formula; symmetry; method; Pb3Sn2S5–Pb3Sn2Se5 mixing energy (C2/m endmembers as reference) [meV atom⁻¹]
monoclinic Pb3Sn2Se4S; Cm, no. 8; DFT-LDA; 3.789